r²SCAN run on ScRhGe (scandium rhodium germanide) (Ima2) finished: lowest antisite pair formation energy = 2.39 eV
r²SCAN run on Cu27Se16 (copper selenide) (P2), (101) face finished: surface energy = 0.3 J m⁻²
r²SCAN run on TlGaF4 (thallium gallium fluoride) (I4/mcm), (001) face finished: surface energy = 0.2 J m⁻²
HSE run on La3SbS6 (P63) finished: calculated electronic band gap = 2.6 eV
r2SCAN+rVV10 run on CsHfZrTi4GaSi9Te2 (Pmmm) finished: net magnetization = 0.0 μ_B/atom
r2SCAN+rVV10 run on Pd9As8 (palladium arsenide) (Fm-3m) finished: net magnetization = 0.0 μ_B/atom
r2SCAN+rVV10 run on CsSm2AsS2 (P-3m1) (remark: 4f levels left out) finished: calculated electronic band gap = 0.9 eV
r²SCAN run on AgIrO3 (silver iridium oxide) (P-1) finished: B0 = 95 GPa
r2SCAN+rVV10 run on RbNbTeO6 (Imma) finished: modulus of rigidity (G) = 91 GPa, Young's modulus = 219 GPa
r²SCAN run on Ta2C (tantalum carbide) (P63mc) finished: formation energy from the elements = -0.6 eV per atom [measured: Ta2C (P-3m1): formation enthalpy -210 kJ/mol (298.15 K)]
r²SCAN run on Sr2YPaO6 (strontium yttrium protactinium oxide) (P21/c) finished: formation energy from the elements = -3.6 eV per atom
r²SCAN run on Mg2GeSiN4 (Pmn21) finished: formation energy from the elements = -1.0 eV per atom
r²SCAN run on wolframite-type NiMoO4 (P2/c), neutral vacant oxygen site, O-rich finished: energy of formation = 4.2 eV
r2SCAN+rVV10 run on Cs2AgLuCl6 (cesium silver lutetium chloride) (Fm-3m) finished: energy gain upon hole self-trapping = 0.58 eV, depth of the hole polaron level = 1.41 eV
r2SCAN+rVV10 run on W4SiTe8 (F-43m) finished: modulus of rigidity (G) = 49 GPa, Young's modulus = 121 GPa
r²SCAN run on TiVSb4 (titanium vanadium antimonide) (P4/mcc), (110) face finished: surface energy = 0.7 J m⁻²
r²SCAN run on SrRu2Sb2 (I4/mmm) finished: B0 = 87 GPa
r²SCAN run on BiWSbO6 (C2) finished: mean atomic volume = 14 A^3/atom
r²SCAN run on NbSbO4 (Pna21) finished: calculated electronic band gap = 3.0 eV [measured: band gap 3.12 eV (powder)]
r²SCAN run on BaThS2 (barium thorium sulfide) (R-3m), (10-17) face finished: surface energy = 0.8 J m⁻²
r2SCAN+U run on K6Fe6SnSi17O48 (P1), neutral O vacancy finished: net moment change per monovacancy (ΔM_vac) = 0.00 Bohr magnetons
r²SCAN run on Ga2Al4CrV4SiO24 (P1) finished: mean atomic volume = 12 A^3/atom
r²SCAN run on Mo4TlB4 (Immm) finished: crystal density = 9.61 g/cc, energy relative to competing phases = 104 meV atom⁻¹, cohesion energy = 5.85 eV per atom, density of states at the Fermi level = 0.37 per eV per atom
r²SCAN run on SnO (tin oxide) (P213) finished: crystal density = 6.14 g/cc, energy relative to competing phases = 143 meV atom⁻¹, cohesion energy = 4.27 eV per atom [measured: SnO (P4/nmm): cohesive energy 833 kJ/mol (heats of formation); SnO (tetragonal, P4/nmm): density 6.446 g/cm³]
r²SCAN run on Pb4CuV3O12 (lead copper vanadium oxide) (P-3), (11-20) face (remark: may be polar) finished: surface energy = 0.5 J m⁻²
r²SCAN run on Cu18Au6InTe (copper gold indium telluride) (Amm2) finished: calculated electronic band gap = 0.0 eV
SCAN run on YHf5Zr9O29Cl (P1) finished: formation energy from the elements = -3.7 eV per atom
r²SCAN run on BaPa3N3Te (P4/nmm) (remark: the magnetic order is undecided) finished: maximum local moment m_max = 0.62 Bohr magnetons, magnetization = 0.00 T, absolute value of the spin polarization at EF = 0.00 %, energy of the lowest non-ferromagnetic order relative to the ferromagnetic state = -2 meV per magnetic atom
the study of doping limits (r2SCAN+rVV10, against HSE06's band edges) run on Li2MgSnSe4 (lithium magnesium tin selenide) (Pmn21) finished: VBM-referenced Fermi energy at the hole-doping limit = 0.83 eV, n-type doping limit below the CBM = 0.71 eV, min(n-type doping limit below CBM, p-type doping limit above VBM) = 0.71 eV
HSE06+D3 run on Na2SeS4 (C2/c) finished: calculated electronic band gap = 2.1 eV
DFT-LDA run on BaZn3Al2 intermetallic (Pnma) finished: B0 = 62 GPa
r²SCAN run on LiTi6Nb12C15S6 (P-31m) finished: B0 = 116 GPa